Calculated properties

compound & symmetry & case & functional & remark & isotropic ¹⁷⁷Hf hyperfine coupling a [MHz] & axial ¹⁷⁷Hf hyperfine coupling b (A∥ = a + 2b) [MHz] \\
\hline
HfO$_2$ & Pca2$_1$, #29 & oxygen self-interstitial (O$_{\mathrm{i}}$), charge +1, spin 1/2, about C1 symmetry, nucleus: Hf with 7 O at 2.03 to 2.25 Å, 4.56 Å from the atom with the most spin & PBEsol on HSE06 geometries & this charge is never the stable one; the electron may be partly the host's own; the isotropic part lacks core polarization & 7.69 & 1.33 \\